r2SCAN run on diffusion of the Co self-interstitial along the Σ3 (112)[1-10] symmetric tilt grain boundary in fluorite CoSi2 (remark: not checked against measurements; a path might leave an antisite behind; not relaxed in its magnetic state) finished: lowest-direction migration energy relative to bulk = -0.86 eV, migration barrier in the easiest direction minus the bulk's, plus the segregation energy = -1.13 eV
transition-state theory with Eckart tunneling on r²SCAN-D4//ωB97X-D3(BJ) run on the gas-phase reaction HfCp2Cl2 + SiH3OSiOSiH3 → Hf(SiCl(OSiH3)2)Cp2Cl, second reactant: a molecular model of a twofold Si, which is a silylene; surface modeled: silica (remark: not checked against measurements; overstated, as the saddle lies below the reactants) finished: log10 rate constant (cm3 molecule-1 s-1, 100 °C, high-P limit) = -13.1, log10 rate constant (cm3 molecule-1 s-1, 200 °C, high-P limit) = -13.8, log10 rate constant (cm3 molecule-1 s-1, 300 °C, high-P limit) = -14.2, log10 rate constant (cm3 molecule-1 s-1, 400 °C, high-P limit) = -14.5